one-shot HSE06 on r2SCAN+rVV10 orbitals and geometries run on free-standing (111) slab of monoclinic (P21/c) ZrO2 with 3 cation layers, bare surfaces (remark: this method missed its lab check; the k-mesh can miss a band edge) finished: ionisation energy (from the bulk band edge, mean of both faces) = 7.95 eV
one-shot HSE06 on r2SCAN+rVV10 orbitals and geometries run on a free-standing (011) film of 8 cation layers cut from polar orthorhombic (Pca21) HfO2, polar axis c, at +1.5% biaxial strain, bare (remark: not checked against measurements; it may have no barrier to the lower form; only metastable; the k-mesh can miss a band edge) finished: ionisation energy (polarization's positive face) = 5.46 eV, ionisation energy (polarization's negative face) = 7.18 eV, electron affinity (polarization's positive face) = 1.55 eV, electron affinity (polarization's negative face) = 3.27 eV, theoretical band gap (counting any surface states) = 3.91 eV